Calculated properties

revPBE0 gives monoclinic ordered In₀.₇₅Al₀.₂₅Sb (Pm, no. 6) a theoretical Eg of 1.29 eV.